Simulation summary

Task: estimate the rev-vdW-DF2 result for the reaction Pt(cyclo[C(CH2)CHCHCHCH])* → Pt* + cyclo[C(CH2)CHCHCHCH]* on Si-terminated PtSi(011) (axes b < a < c) (remark: the saddle has no imaginary mode on a rigid slab).
Answer: TS Pt···C distance (bond cleavage) 3.01 Å, net charge on the adsorbate at the saddle point (Bader partitioning) -1.93 e and zero-point energy correction to the forward activation energy 0.00 eV